DFT results

- Sn3SSe3Te2 in P3m1, on the lattice of Zr3SSe3Te2: rev-vdW-DF2 mean density of states in a window of roughly ±0.2 eV centred on E$_F$ 0.415 states/eV per atom
- LiIrBi$_2$O$_6$ in R3: mBEEF mean density of states in a window of roughly ±0.2 eV centred on E$_F$ 0.403 states/eV per atom
- Au3Sn2In in P-6m2: DFT (PBEsol) mean density of states in a window of roughly ±0.2 eV centred on E$_F$ 0.319 states/eV per atom, direction-averaged ω$_p$ 6.129 eV, free-carrier plasma energy in the ab plane 6.493 eV, ħω_p,c 5.325 eV, direction-averaged ρλ 13.30 10⁻¹⁶ Ω m², product of resistivity and electron mean free path in the ab plane 12.09 10⁻¹⁶ Ω m²
- WTa$_2$Pt in P4/mmm, constrained to the WMo$_2$Pt lattice: DFT-LDA mean density of states in a window of roughly ±0.2 eV centred on E$_F$ 1.039 states/eV per atom, c$_{12}$ 384.9 GPa, c$_{13}$ 358.2 GPa, c$_{33}$ 384.9 GPa, c$_{44}$ 122.3 GPa